compound & case & functional & remark & mean Born effective charge of N along a [e] & mean Born effective charge of N along b [e] & mean Born effective charge of N along c [e] \\
\hline
perovskite BaZrO3 with 1 La for Ba and 1 N for O in 8 formula units & lowest arrangement found, stress-free, space group C2, pseudocubic axes a ≤ b ≤ c & PBEsol on r2SCAN+rVV10 geometries & not checked against measurements & -2.78 & -2.78 & -5.48 \\